First-principles data

compound  symmetry  case  method  remark  result
amorphous InGaZnO4 with 6.9 OH per nm²  -  O atom (bonded to H and C; accepting an H bond from O, donating an H bond to O) of intact adsorbed HCOOH, coverage 0.86 per nm²  HSE06 ΔSCF on r²SCAN+rVV10 geometries  its lab check passed, but had no case like this; one small patch, and a learned potential made the glass; the surface is metastable, as it has a lower form  oxygen 1s ionisation energy referred to the adsorbate-free surface's vacuum level after calibration against a single measured line 538.32 eV; XPS chemical shift of O 1s from the substrate component 3.78 eV
monoclinic HfO2  P2_1/c, #14  Se substituting for O (Se(O)), on the O site with 4 Hf neighbours at a mean 2.20 Å, net spin 0 μB at charge +6 and 1 μB at charge +5, in a metastable form at charge +6  HSE06 hybrid DFT  it has rearranged away from the named sites; one charge is never the lowest (negative U); an unsure charge correction; the carrier changes its orbital on the way; one vibration describes it poorly; the host also self-traps holes; such barriers missed their lab check, and real ones can be far lower  classical hole-capture energy barrier from the crossing of the configuration-coordinate curves, initial charge +5 0.46 eV; E_b (Marcus), hole capture, q = +5 0.36 eV
tetragonal Ni3P  I-4, #82  r2SCAN structure  PBEsol + Boltzmann transport with a constant mean free path  the same calculation in r2SCAN missed its lab check; so anisotropic that a polycrystal's value can lie far from the mean  ordinary low-field Hall coefficient R_H for B ∥ a at 295 K (negative for electrons) -0.997 ×10⁻¹⁰ m³/C; R_H (ordinary, B → 0, B ∥ c, T = 295 K, negative if electron-like) 5.93 ×10⁻¹⁰ m³/C; low-field ordinary Hall constant at 295 K, averaged over field directions (positive if hole-like) 1.31 ×10⁻¹⁰ m³/C
step in which surface-bound cyclopentadienyl reacts with one O adatom to leave the CCHCHCHCH ring and OH bound to Rh(211)  -  -  harmonic transition-state theory on r²SCAN+rVV10//rev-vdW-DF2  the same calculation in rev-vdW-DF2 missed its lab check on barriers; the slab's lower magnetic state isn't used  log10 of the forward rate constant in s⁻¹ at 200 °C, per site at unit coverages 1.5; log10 of the forward rate constant in s⁻¹ at 300 °C, per site at unit coverages 3.5; log10 of the forward rate constant in s⁻¹ at 400 °C, per site at unit coverages 4.9; 300 °C reverse rate constant per site at unit coverages, log10(k/s⁻¹) 1.0
cyclo[C(O)CCHCHCH] adsorbed on Cu(111)  -  -  rev-vdW-DF2  -  minimum bond length from adsorbed-species oxygen to surface copper 2.07 Å; minimum bond length from adsorbed-species carbon to surface copper 1.97 Å; length of the O–C bond in the adsorbed state 1.34 Å; maximum C-C bond length within the adsorbate 1.46 Å; length of the C–H bond in the adsorbed state 1.09 Å
isolated Si⁰–Os⁰ atom pair  -  lowest electronic state found, relative to the separate atoms  scalar-relativistic CCSD(T)  not checked against measurements; lacks spin-orbit coupling, which matters here  two-body interaction energy at 0.9 Å separation 187.8 eV; two-body interaction energy at 1 Å separation 116.5 eV; two-body interaction energy at 1.1 Å separation 72.42 eV; two-body interaction energy at 1.2 Å separation 44.99 eV; two-body interaction energy at 1.3 Å separation 27.99 eV; two-body interaction energy at 1.4 Å separation 16.34 eV
surface step RhHCl2* + H* → RhCl2* + H2* on the Al/Rh-terminated (110) face of RhAl  -  -  optB88-vdW//rev-vdW-DF2  this method puts whole depositions too far uphill  ΔE_rxn (species adsorbed separately) 0.17 eV
gas-phase dissociation GeCl2(NCMe)⁻ (in loosely held pieces) → GeCl(NCMe)⁻ (as loosely held pieces) + Cl  -  NCMe: acetonitrile  ωB97M-V//ωB97X-D3(BJ)  not checked against measurements  energy of dissociation at 0 K 4.30 eV
tetragonal Au2Be  I4/mmm, #139  (110) top surface, current along [1-10], single crystal with fully diffuse surfaces  r²SCAN + a Boltzmann size-effect model  not checked against measurements; its bulk resistivity comes from a calculation that missed its lab check  electrical resistivity as a 5 nm thin film at 295 K 15.9 μΩ cm; electrical resistivity as a 10 nm thin film at 295 K 12.2 μΩ cm; electrical resistivity as a 20 nm thin film at 295 K 10.1 μΩ cm
the gas-phase reaction Al(CH3CH(CH2)CH3)2Br → AlBr + CH3CH(CH3)CH2CH2CH(CH3)CH3  -  -  PBE0-D3(BJ)  not checked against measurements  enthalpy of reaction at 298 K 97.4 kJ mol⁻¹; ΔS at 298 K and 1 bar 142 J/(mol K)
wz-AlN with a cation-site Gd concentration of 8.33%  -  stress-free, one quasi-random Al44Gd4N48 cell  r²SCAN+rVV10  -  average Born dynamical charge of Al transverse to the c axis 2.56 e; Z*_33(Al), mean, with axis 3 along c 2.71 e; average Born dynamical charge of Gd transverse to the c axis 3.18 e; Z*_33(Gd), mean, with axis 3 along c 3.34 e; average Born dynamical charge of N transverse to the c axis -2.61 e; Z*_33(N), mean, with axis 3 along c -2.76 e
MgSiO3 (amorphous)  -  reaction Mg-O + HF → Mg-F + H-O of one molecule with one Mg-O bond, at one 2.02 Å bond picked for a low product, with the attacked Mg bonded to 5 O, and the leaving O to 1 Si and 2 Mg at angles of 91° and 137° to the bond  PBE0-D3(BJ) on r²SCAN+rVV10 geometries  barely checked against measurements; a learned potential made the glass; other bonds change too; probably about 0.2 eV too low, to judge by coupled cluster on molecules; the search is unsure in glasses with a metal; a higher saddle may lie on the way; counted from a lower form of the glass  E(TS) − E(free molecule) − E(empty glass) 0.05 eV
amorphous indium gallium zinc oxide with an atomic ratio of In:Ga:Zn = 2:2:1  -  O atom (bonded to 2 In and 2 Zn; 3.44 Å from the defect) at interstitial H (charge +1; as a hydroxyl; nearest metals In at 2.5 Å, In at 2.7 Å, In at 2.7 Å, In at 2.7 Å and Zn at 2.7 Å)  LAK on r²SCAN geometries  such values missed their lab check; a learned potential made the glass; includes a lasting rearrangement of the glass; the sign means little, as η is near 1  ¹⁷O quadrupole coupling constant (C_Q) -1.81 MHz
isolated Zn⁰–I⁰ atom pair  -  lowest electronic state found, classical scattering by the repulsive part of the potential, by centre-of-mass energy  scalar-relativistic r²SCAN  not checked against measurements  cross section for momentum transfer at an energy of 100 eV 4.50 Å²; cross section for momentum transfer at an energy of 300 eV 2.88 Å²; cross section for momentum transfer at an energy of 1000 eV 1.62 Å²; cross section for momentum transfer at an energy of 3000 eV 0.849 Å²
Ca6Cu2Sn7  C2/m  r2SCAN structure, axes b < c < a  r²SCAN + Boltzmann transport with a constant relaxation time  this method missed its lab check on Hall coefficients for a constant mean free path; so anisotropic that a polycrystal's value can lie far from the mean  low-field ordinary Hall constant at 295 K, averaged over field directions (positive if hole-like) 6.43 ×10⁻¹⁰ m³/C
adsorbed CHF3 on bare Ir(111)  -  coverage 0.98 per nm², intact  vdW-DF2  the same calculation in r2SCAN+rVV10 missed its lab check  binding energy to the surface (negative if bound) -0.19 eV